DFT results

bare Cu2O(111), C atom (in C4H10AlO; bonded to H, O and 2 C) of reacted AlMe2(OiPr) (split into C4H10AlO (on Cu and O) and CH3 (on O)), coverage 0.81 per nm² by HSE06 ΔSCF on r2SCAN+rVV10 geometries (remark: not checked against measurements; another termination may be more stable; the surface is metastable, as it has a lower form; includes a rearrangement of the slab; other products may be lower) → ΔBE(C 1s) vs. C bonded to H, O and 2 C in AlMe2(OiPr)(g) -0.02 eV
the first intermediate in the aqueous cleavage of the Si-Si bond of SiF-Si at a corner of a ten-atom cage cut from silicon and capped with H, as on a (111) face (a cluster model of silicon) by F⁻ with NH4⁺, 3 further explicit waters, etchant at 1 mol/L, its parts already together, associative path; at this point: adduct by B3LYP-D4/C-PCM → Si(central)–Si(leaving) bond length 2.354 angstrom
amorphous In-Ga oxide (In:Ga = 1:1), Ga atom (bonded to 5 O at 1.83 to 1.98 Å), defect-free, quenched sample 6 by HSE06 on r2SCAN geometries (remark: such values missed their lab check; a learned potential made the glass) → ⁷¹Ga quadrupolar coupling constant C_Q 29.0 MHz
4H-silicon carbide (P6₃mc, #186), (S_{C}–Cᵢ) defect complex, on the hexagonal site of C, net spin 0 μB at charge +2 and 1 μB at charge +1 by HSE06 (remark: it has rearranged away from the named sites; the pair isn't bound at some charges; such values missed their lab check) → E(q = +2, R_eq of q = +1) − E(q = +2, R_eq of q = +2) 0.96 eV, Huang–Rhys factor in charge state +2, starting from the geometry of charge state +1 20, effective phonon energy at charge +2, +2/+1 configuration coordinate 45 meV, E(q = +1, R_eq of q = +2) − E(q = +1, R_eq of q = +1) 0.58 eV, Huang–Rhys factor in charge state +1, starting from the geometry of charge state +2 9.4, effective phonon energy at charge +1, +2/+1 configuration coordinate 56 meV
SiH3 adsorbed on bare monoclinic HfO2(-111), coverage 0.76 per nm², intact by rev-vdW-DF2//r2SCAN+rVV10 (remark: not checked against measurements) → adsorption energy (negative if bound) -1.39 eV
amorphous In-Ga-Zn-O (In:Ga:Zn = 2:1:2), In atom (neighbours O at 2.11, 2.11, 2.12, 2.21 and 2.24 Å; nearest metal Ga at 2.97 Å; 4.84 Å from the defect) at an O vacancy with one H 3.3 Å away (charge 0; as H on metal; the missing O was bonded to 1 In, 1 Ga and 1 Zn; the metals nearest to the vacant site are In at 1.7 Å, Zn at 2.1 Å, In at 2.2 Å, Ga at 3.4 Å and In at 3.5 Å) by r2SCAN (remark: not checked against measurements; a learned potential made the glass; this method's Ga and In couplings were 30 to 70% too small in two measured radicals; the isotropic part lacks core polarization; this form is never the stable one in HSE06) → isotropic ¹¹⁵In HFCC 52.6 MHz, principal hyperfine parameter A_ii of ¹¹⁵In (smallest in magnitude) 50.5 MHz, principal value of A(¹¹⁵In) with the second-largest magnitude 50.9 MHz, ¹¹⁵In hyperfine coupling tensor principal component (largest in magnitude) 56.6 MHz
beryllium telluride (F4̄3m, #216), in shear on (111) along [11-2], other stresses relaxed by r2SCAN (remark: on a k-mesh that may miss the band edges) → theoretical band gap at 17.5% shear strain 1.22 eV, theoretical band gap at 21% shear strain 1.03 eV, theoretical band gap at 24.5% shear strain 0.84 eV, theoretical band gap at 28% shear strain 0.67 eV, theoretical band gap at 31.5% shear strain 0.50 eV, theoretical band gap at 35% shear strain 0.34 eV
SiO₂ (amorphous) with 2.1 × 10¹⁴ OSiMe3/cm² and 2.1 × 10¹⁴ OH/cm², etch step (*O)3Si(OSi(CH3)3) + H2O(g) → (*O)2Si(OH)(OSi(CH3)3) + *OH (H2O breaking the Si-O back bond), at the Si that starts bonded to O at 1.59, O at 1.61, O at 1.65 and O at 1.65 Å, whose 1.65 Å bond breaks, 1.45 nm² cell by r2SCAN+rVV10 (remark: not checked against measurements; one patch of a glass that a learned potential made; one site of one small amorphous model) → energy of adsorption before reaction (negative = favourable) -0.37 eV, reaction energy ΔE_r (product relative to isolated reactants) -1.14 eV, reaction energy at the most favourable site found (product relative to separated reactants) -1.44 eV
hydroxyl-terminated hexagonal La₂O₃(0001) with a surface OH density of 10.0 nm⁻², C atom (in C4H13N2OTi; bonded to 3 H and N; one of 4 alike) of the adsorbed product of the step O-Ti(NMe2)3* + H2O → O-Ti(NMe2)2(OH)* + HNMe2 (earlier: Ti(NMe2)4 binds at O-H and loses NMe2 as HNMe2), coverage 0.83 per nm² by r2SCAN ΔSCF on r2SCAN+rVV10 geometries (remark: not checked against measurements; one of several forms of this termination; the surface is metastable, as it has a lower form; the product may have lower forms; a little less sure, as it converged slowly) → carbon 1s core-level binding-energy shift relative to C bonded to 3 H and N in gaseous Ti[N(CH3)2]4, mean of 8 atoms of this kind -1.39 eV, final-state (screening) part of the C 1s shift (relative to C bonded to 3 H and N in gaseous Ti(NMe2)4, a mean over 8 such atoms) -0.76 eV
amorphous In-Zn oxide (In:Zn = 1:1), O atom (bonded to 3 In and 1 Zn at 1.95 to 2.22 Å), defect-free, quenched sample 7 by r2SCAN (remark: such values missed their lab check; a learned potential made the glass) → C_Q(¹⁷O) 3.12 MHz, EFG asymmetry parameter η 0.36
Cu on an Al site at the Al-terminated θ-CuAl₂(001)/Ta-terminated WC-type TaN(0001) coincidence interface, one antisite atom per 1.08 nm², matched at 3:15 surface cells, rotated by 15°, TaN strained by 0.1% and -3.7% by r2SCAN (remark: not checked against measurements; an idealized interface, with no sites tried inside the TaN; the host has moments that may be an artifact; the conductor would break within itself first; the fracture surfaces are metastable) → E_seg,FS (antisite, bulk CuAl₂ substitutional site to CuAl₂ fracture surface, negative if bound) -1.10 eV
the transition state in the aqueous oxidation of the Ge-H bond of Ge(SiH3)3-H (a cluster model of SiGe) by H2O2 with F⁻, 3 further explicit waters, etchant at 1 mol/L, its parts already together, one-step oxidation; at this point: Ge-O forms, H-O forms, Ge-H breaks, O-O breaks and H transfer by B3LYP-D4/C-PCM → internuclear distance of the scissile Ge–H bond to the leaving group 1.670 angstrom, magnitude of the imaginary vibrational frequency 834 cm⁻¹, length of the partially formed Ge-O bond 2.938 angstrom, ∠(incoming group···central atom–leaving group) 9 deg
H elimination from adsorbed SiH₂I₂ to adsorbed SiHI₂ on Si-terminated PtSi(011) (lattice axes b < a < c) carrying 10.1 F/nm², 1.58 nm² cell by rev-vdW-DF2 (remark: the layer has a lower arrangement that the search missed; the surface itself rearranges; counts from the reactant's rearranged layer; the top may be too high, as its layer is in a higher form than the reactant's; may include a further rebuilding of the surface) → d(Si–H) at the transition state for the bond being cleaved 1.70 angstrom, magnitude of the imaginary vibrational wavenumber at the saddle point, slab kept rigid 40 cm⁻¹, net Bader charge on the adsorbate in the activated complex 0.39 e, ZPE correction to the forward barrier -0.03 eV
a shorted capacitor of polar (Pca21) Hf0.5Zr0.5O2 (001) between Mo(110) electrodes, 8 cation planes thick, ordered alloy, bcc Mo strained to fit the film, abrupt single-domain model, polarization counted from cubic fluorite, with 1/2 O removed for each outermost cation at its top interface, polarized toward the top interface by RPBE on r2SCAN+rVV10 geometries (remark: not checked against measurements) → out-of-plane internal field E_int in the film (positive if parallel to the polarization) -2.5 MV/cm
β-Si3N4(0001) with 6.0 NH2 and 6.0 NH per nm², band of the antisymmetric N-H stretch of NH2 bonded to Si (one mode per cell) at the reacting site after the step N-H* + Hf(NEtMe)4 → N-Hf(NEtMe)3* + HNEtMe, 1.5 nm² cell by PBEsol (remark: not checked against measurements; the product may have lower forms; rough, from few k-points) → IR band intensity per simulation cell (sum over both field directions parallel to the surface) 17 km/mol
H elimination from adsorbed Si₂H₆ to adsorbed SiH₃SiH₂ on Si-terminated IrSi(011) (lattice axes b < a < c) carrying 7.6 preadsorbed Si/nm², 1.57 nm² cell by harmonic transition-state theory on RPBE//rev-vdW-DF2 (remark: the reactant is unbound in this method, so this means little) → decadic logarithm of the forward rate coefficient in s⁻¹ at 200 °C 9.3, decadic logarithm of the forward rate coefficient in s⁻¹ at 300 °C 9.7, decadic logarithm of the forward rate coefficient in s⁻¹ at 400 °C 10.0